We ran GGA-PBE on trigonal WHfN₂ [P3̄m1, No. 164] (remark: doubtful: it includes the strain energy of another functional's geometry) and found that its formation energy is -0.8 eV per atom.

When a two-dimensional crystal of SnZr₃S₈ is calculated with PET-OMat-S+D3(BJ) (machine-learned potential), the formation energy is -1.2 eV per atom.

When ZrSSe [P3m1] is calculated with rev-vdW-DF2, the formation energy is -1.5 eV per atom.

When Sc3AlO6 [R3] is calculated with SevenNet-l3i5 (machine-learned potential), the formation energy is -3.4 eV per atom.